- TaZrSe2 (tantalum zirconium selenide) (P6_3/mmc, No. 194): PBEsol D(E) averaged from about 0.2 eV below to about 0.2 eV above EF 0.953 states/eV per atom, isotropic shear modulus μ (Hill approximation) 30.08 GPa, isotropic Young's modulus in the Voigt–Reuss–Hill (VRH) scheme 82.23 GPa, C11 175.4 GPa, C12 40.47 GPa, C13 50.58 GPa
- Mn2CoSn (F-43m), at 10 GPa: PBEsol (remark: doubtful) D(E) averaged from about 0.2 eV below to about 0.2 eV above EF 0.988 states/eV per atom, average band velocity magnitude at EF 1.038 10⁵ m/s, spin polarization near the Fermi level 94.11 %, largest atomic spin magnetic moment 2.695 μB
- intermetallic RuCuAl4 (C2/m, No. 12), [100] axis strained uniaxially by +3%: LDA D(E) averaged from about 0.2 eV below to about 0.2 eV above EF 0.250 states/eV per atom
- intermetallic Cu3Ag (I4/mmm, No. 139), using the Cu3In cell parameters: AM05 D(E) averaged from about 0.2 eV below to about 0.2 eV above EF 0.314 states/eV per atom